radium calcium uranium oxide Ra3CaU2O9 [P-3m1]; r2SCAN+U shifted to the HSE06 gap; refractive index at long wavelengths 1.99; electronic permittivity 3.97; refractive index at 589 nm 2.03; birefringence at long wavelengths 0.008; birefringence at 589 nm 0.010; Abbe number 37